Task: estimate the PET-MAD-S 1.6 (machine-learned potential) result for orthorhombic Al2BiGa2Sb3 in Pmm2, no. 25.
Answer: formation energy -0.18 eV per atom

Q: What does PET-OMat-S (machine-learned potential) give for orthorhombic HfSi2Zr in Pmc21, no. 26?
A: The formation energy is -0.88 eV per atom.

Task: estimate the DFT (PBE) result for HfMoN2 in P-6m2 (remark: doubtful: it includes the strain energy of another functional's geometry).
Answer: formation energy -1.01 eV per atom

Q: What does revTPSS give for cubic S2Sn in Fd-3m, no. 227 (remark: doubtful: it includes the strain energy of another functional's geometry)?
A: The formation energy is -0.49 eV per atom.
Experimentally, S2Sn (P-3m1) has a formation enthalpy of -167.4 kJ/mol (298 K).

Task: estimate the PET-OMat-S (machine-learned potential) result for an isolated sheet of 1T'-MoTe2 (1 layer) (remark: doubtful: it includes the strain energy of another functional's geometry).
Answer: formation energy -0.26 eV per atom

Task: estimate the DFT (r2SCAN) result for orthorhombic Nb3Re2Sc in Imm2, no. 44.
Answer: formation energy -0.18 eV per atom

Task: estimate the MACE-MPA-0 (machine-learned potential) result for orthorhombic LaNiSiZn in Cmmm, no. 65.
Answer: formation energy -0.61 eV per atom

Task: estimate the PET-OMat-S (machine-learned potential) result for an isolated sheet of orthorhombic S2W in Pmn21, no. 31 (1 layer) (remark: doubtful: it includes the strain energy of another functional's geometry).
Answer: formation energy -0.65 eV per atom

Task: estimate the DFT (PBEsol) result for orthorhombic CoFePt2 in Cmmm, no. 65.
Answer: formation energy -0.13 eV per atom

Q: What does DFT (LDA) give for NbWS4 in Cm (remark: doubtful: it includes the strain energy of another functional's geometry)?
A: The formation energy is -1.14 eV per atom.

Q: What does DFT (PBE) give for rhombohedral Al2AsP in R3m, no. 160?
A: The formation energy is -0.55 eV per atom.

Q: What does DFT (r2SCAN) give for monoclinic Al2Ga3InSb6 in C2, no. 5 (remark: doubtful: it includes the strain energy of another functional's geometry)?
A: The formation energy is 0.07 eV per atom.

Q: What does PET-MAD-S 1.6 (machine-learned potential) give for L12 Au3Pt?
A: The formation energy is 0.02 eV per atom.

Task: estimate the DFT (LDA) result for tetragonal B2GaPbY6 in P4/mmm, no. 123.
Answer: formation energy -0.35 eV per atom

Q: What does DFT (r2SCAN) give for WCrPN in P3m1 (remark: doubtful: it includes the strain energy of another functional's geometry)?
A: The formation energy is -0.22 eV per atom.

Q: What does r2SCAN+D4 give for a sheet of Bi2S3 in R-3m (1 layer) (remark: doubtful: it includes the strain energy of another functional's geometry)?
A: The formation energy is -0.44 eV per atom.